Calculated properties

Rh in Fm-3m, free-standing 1.67 nm diameter [110] nanowire, 43 atoms per repeat; r²SCAN; share of the bulk's bonds lost in the ideal cut (bonds of up to 3.23 Å): 14 %; share of undercoordinated atoms in the ideal cut: 47 %
Al3Os2 in #139, unsupported nanowire of diameter 0.99 nm with its axis along [110], made, 25 atoms per repeat, as Al15Os10; r²SCAN; share of the bulk's bonds lost in the ideal cut (bonds of up to 3.2 Å): 27 %; share of undercoordinated atoms in the ideal cut: 76 %